Calculated properties

With r²SCAN+rVV10, we obtain for the reaction SiH2Cl2(g) → SiH2Cl* + Cl* (dissociative adsorption) at the two atoms of one dimer (bare Si and bare Si) on otherwise H-covered Si(001)-2×1, with one Ga atom just under the site (2.36 nm² cell) a Si-Si internuclear distance across the new bond in the optimized product structure of 2.33 angstrom and a new Cl-Si bond length in the product of 2.08 angstrom.

Calculations on the reaction SiH4(g) → SiH3* + H* (dissociative adsorption) at the two atoms of the upper terrace's last dimer (bare Si and bare Si) on otherwise H-saturated Si(001)(2×1) containing rebonded SB steps (4.73 nm² cell) with r²SCAN+rVV10 yield a Si-Si internuclear distance across the new bond in the optimized product structure of 2.34 angstrom and a new H-Si bond length in the product of 1.49 angstrom.

Calculations on the reaction SiH2(g) → SiH2* (addition to dangling bonds; one Si atom bonds to the bare site) at a bare Si atom on otherwise H-saturated 4H-SiC(112̄0) (a neighbouring C bears H, 1.07 nm² cell) with r²SCAN+rVV10 yield a Si-Si internuclear distance across the new bond in the optimized product structure of 2.35 angstrom.

Calculations on the reaction SiH4(g) → SiH3* + H* (dissociative adsorption) at the two atoms of one dimer (bare Si and bare Si) on clean Si(001)-2×1 with one Sb atom at the nearest top-layer site of the same type, not bonded to the site (2.36 nm² cell) with r²SCAN+rVV10 yield a Si-Si internuclear distance across the new bond in the optimized product structure of 2.34 angstrom and a new H-Si bond length in the product of 1.49 angstrom.

With r²SCAN+rVV10, we obtain for the reaction Si-H* + SiH2Cl2 → Si-SiH2Cl* + HCl (ligand exchange on a hydrogen-ended surface) on Si0.5Ge0.5(100)-(2×1), with one H on each dimer atom (1.22 nm² cell) (remark: one random arrangement of the alloy) a Si-Si internuclear distance across the new bond in the optimized product structure of 2.33 angstrom.

Calculations on the reaction Si2H6(g) → Si2H5* + H* (dissociative adsorption) at the two atoms of one dimer (bare Si and bare Si) on clean Si(001)-2×1, with one Sn atom just under the site (2.36 nm² cell) with r²SCAN+rVV10 yield a Si-Si internuclear distance across the new bond in the optimized product structure of 2.34 angstrom and a new H-Si bond length in the product of 1.49 angstrom.

Calculations on the reaction Si2H6(g) → SiH3* + SiH3* (dissociative adsorption) at the two atoms of one dimer (bare Si and bare Si) on Si(001)-(2×1) with H on the surrounding sites and one subsurface As atom right under the reaction site (2.36 nm² cell) with r²SCAN+rVV10 yield a length of the shorter of the two new Si–Si bonds in the product of 2.33 angstrom and a d_Si–Si in the final state (FS), longer of two bonds formed of 2.35 angstrom.

Calculations on the reaction Si2H6(g) → Si2H5* + H* (dissociative adsorption) at the two atoms of one dimer (bare Si and bare Si) on Si₀.₂₅Ge₀.₇₅ (001) 2x1, clean, fully strained to Si, in-plane strain −3.0% (2.36 nm² cell) with r²SCAN+rVV10 (remark: one random arrangement of the alloy) yield a Si-Si internuclear distance across the new bond in the optimized product structure of 2.34 angstrom and a new H-Si bond length in the product of 1.49 angstrom.

Calculations on the reaction SiH4(g) + H* → SiH3* + H2(g) (exchange with a surface group; the molecule's Si atom gives one of its own H atoms to the leaving group, and takes the surface's) at a surface Si atom on Si(001)-(2×1):H with a single P atom directly beneath the reaction site (2.36 nm² cell) with r²SCAN+rVV10 yield a Si-Si internuclear distance across the new bond in the optimized product structure of 2.34 angstrom and a new Si-H bond length in the product of 1.49 angstrom.